Calculated properties

the reaction Ru(PF3)5* → Ru(PF3)4* + PF3* on Ru(0001) precovered with 3.8 N per nm², 1.59 nm² cell by RPBE//rev-vdW-DF2 (remark: the barrier may be too high, as the path starts above the reactants' lowest state; the clean surface's cell may differ in width; the clean surface's value is doubtful; further bonds break past the saddle) → transition-state energy relative to that on the clean surface, both referenced to the gas phase 1.03 eV